- TaAgPtPd in I4̄m2: r2SCAN+SOC volume 15.8 Å³/atom